First-principles data

Within TASK, interstitial H near the interface of amorphous Al2O3 on monolayer MoS2 (2.4 Å into the amorphous Al2O3 from interface 1, bonded to 1 O at charge +1, bonded to 1 H at charge -1) (remark: one site in one model; shallow levels aren't counted; its depth differs with its charge) is found to have a charge state of lowest formation energy for E_F from E_v to E_c of monolayer MoS₂ of 1 e.

Within r2SCAN+rVV10, a dangling bond on oxygen bridging two hafnium atoms, with hydrogen introduced, near the interface of an amorphous HfO₂ film on a single layer of MoS₂ (1.2 angstroms inside the HfO₂ (amorphous) from interface 1) (remark: one site in one model; shallow levels aren't counted; a lower structure may be missing) is found to have a charge state of lowest formation energy for E_F from E_v to E_c of monolayer MoS₂ of 0.00 e.